DFT results

ZrTiSi2, (100) film, about 8 Å thick (on the ordered crystal's own axes), with V for the outermost Ti / HSE06 hybrid DFT / net magnetic moment μ 0.31 μB per atom
isoferroplatinum (Pt3Fe), (111) slab, 6.7 Å thin film / vdW-DF-cx (remark: not the ground state) / net magnetic moment μ 1.05 μB per atom
Gd4Lu3ScO12 (#2) / HSE06 hybrid DFT / net magnetic moment μ 1.40 μB per atom
FeCoNi (#156), (11-20) slab, 10.0 Å thin film / GGA-PBE / net magnetic moment μ 1.68 μB per atom
BiVSe4 (#10) / DFT-LDA (remark: doubtful: the cell's symmetry or starting geometry may have kept it from a lower structure) / net magnetic moment μ 0.00 μB per atom
LiCoAs (#129), (100) slab, 5.6 Å thin film / GGA-PBE / net magnetic moment μ 0.12 μB per atom
NiAs-type chromium antimonide (#194), (11-20) slab, 8.0 Å thin film / GGA-PBEsol / net magnetic moment μ 1.51 μB per atom
MnSb4 (#12), (110) slab, 7.9 Å thin film / RPBE / net magnetic moment μ 0.69 μB per atom
AgCrTe2 (#160), (11-20) slab, 6.2 Å thin film / DFT-LDA / net magnetic moment μ 0.75 μB per atom
B2 CoFe (Pm-3m) / DFT-LDA / net magnetic moment μ 2.22 μB per atom [experimental value: saturation moment per atom 2.5 μB (0 K)]
MnZnS2 (#156) / r2SCAN meta-GGA (remark: not the ground state) / net magnetic moment μ 1.25 μB per atom
CaC2-type gadolinium dicarbide, (110) slab, 13.0 Å thin film / r2SCAN+rVV10 (remark: not the ground state) / net magnetic moment μ 2.34 μB per atom
MnFe2Co (#99), (110) slab, 4.0 Å thin film / GGA-PBE / net magnetic moment μ 2.75 μB per atom
nickel, (111) slab, 5.9 Å thin film / GGA-PBE / net magnetic moment μ 0.70 μB per atom
Co2FeAl (Fm-3m) / GGA-PBEsol / net magnetic moment μ 1.24 μB per atom [experimental value: saturation moment per atom 1.3 μB (Heusler)]
Cu2MnSiS4 (Pmn21) / r2SCAN meta-GGA / net magnetic moment μ 0.62 μB per atom
Fe2PtNi9 (#164), (0001) slab, 18.6 Å thin film / GGA-PBE / net magnetic moment μ 1.00 μB per atom
L11 CoPt (R-3m), (10-10) surface, 5.5 Å film / GGA-PBE / net magnetic moment μ 1.16 μB per atom
cobalt (#227) / GGA-PBEsol / net magnetic moment μ 1.70 μB per atom [experimental value: Co (hcp, P63/mmc): saturation moment per atom 1.715 μB (0 K)]
full-Heusler MnNi2Sn, (110) slab, 8.4 Å thin film / r2SCAN meta-GGA / net magnetic moment μ 1.19 μB per atom
CrPtTe2 (#164) / GGA-PBEsol / net magnetic moment μ 0.79 μB per atom
iron monoaluminide, (110)-oriented film, thickness ≈ 8 Å / GGA-PBE / net magnetic moment μ 0.70 μB per atom
PtNi2 (#164), (10-11) slab, 6.4 Å thin film / GGA-PBEsol / net magnetic moment μ 0.56 μB per atom
Fe2Co2PdPtMn2 (#160) / GGA-PBE / net magnetic moment μ 2.11 μB per atom
LaMn2Ge2 (I4/mmm), (101) surface, 7.6 Å film / GGA-PBEsol / net magnetic moment μ 1.06 μB per atom
rock-salt terbium monoselenide, (110) slab, 4.1 Å thin film / GGA-PBEsol / net magnetic moment μ 2.78 μB per atom
RuIrCo (#44), (100) slab, 5.4 Å thin film / GGA-PBE / net magnetic moment μ 0.55 μB per atom
MgCu2O3 (Pmmn), (010) surface, 9.5 Å film / GGA-PBE (remark: doubtful) / net magnetic moment μ 0.12 μB per atom
Fe5Ni (#65), (010) slab, 5.9 Å thin film / GGA-PBE / net magnetic moment μ 2.31 μB per atom
Ti3CrN4 (#12) / GGA-PBEsol / net magnetic moment μ 0.13 μB per atom
Co2Cu (#12), (001) slab, 11.3 Å thin film / DFT-LDA / net magnetic moment μ 1.05 μB per atom
GdYN2 (#123), (110) slab, 7.3 Å thin film / GGA-PBEsol / net magnetic moment μ 1.75 μB per atom